DFT results

Cs$_{4}$KCuO$_{2}$Se in P4/mmm by MACE-MPA-0+D3(BJ) (machine-learned potential) => elastic constant C$_{44}$ 7.37 GPa, isotropic Poisson ratio (VRH) 0.309, polycrystalline P-wave velocity 3.073 km s⁻¹, isotropic aggregate V$_{S}$ 1.615 km s⁻¹, elastic-constant Debye temperature T$_{D}$ 166.1 K
LiYAuAl in F$\bar{4}$3m by PBEsol => elastic constant C$_{44}$ 56.05 GPa, isotropic Poisson ratio (VRH) 0.281, polycrystalline P-wave velocity 4.503 km s⁻¹, isotropic aggregate V$_{S}$ 2.487 km s⁻¹, elastic-constant Debye temperature T$_{D}$ 314.5 K